Calculated properties

[r2SCAN] TaCsN2 in I-42d, #122: effective mass of holes in the a–b plane = 0.69 m0, m_h* along c = 0.96 m0
[r²SCAN+U] Mn3GdRa4O12 in R-3m, #166: absolute local spin moment on Gd including SOC = 6.75 μB, absolute local spin moment on Mn including SOC = 2.51 μB, net spin moment μ_S from a spin-orbit calculation = 14.98 μB per formula unit
[r2SCAN] La2Pt4Sn3Sb in P-4m2: mean La Bader volume = 23.0 Å3, mean Pt Bader volume = 25.3 Å3, mean Sn Bader volume = 19.8 Å3, mean Sb Bader volume = 22.0 Å3
[r2SCAN] LiSmW2O8 in P-1 (remark: 4f levels left out): theoretical VBM–CBM gap = 3.91 eV